Simulation summary

According to r²SCAN with HSE06's shift, amorphous Si65Ca25B10 oxide (remark: a learned potential made the glass) has a theoretical Tauc gap of 6.754 eV and a refractive index at 633 nm of 1.556.

At the r²SCAN with HSE06's shift level, amorphous Al59Y22Ta19 oxide (remark: a learned potential made the glass) shows a theoretical Tauc gap of 5.346 eV and a refractive index at 633 nm of 1.850.

At the r²SCAN with HSE06's shift level, amorphous Si66Y28Mg6 oxynitride with 42% N (remark: a learned potential made the glass) shows a theoretical Tauc gap of 4.616 eV and a refractive index at 633 nm of 1.889.

At the r²SCAN with HSE06's shift level, 19B₂O₃–27.4GeO₂–27.4ZrO₂–26.2SiO₂ glass (mol%) (remark: a learned potential made the glass) shows a theoretical Tauc gap of 5.692 eV and a refractive index at 633 nm of 1.684.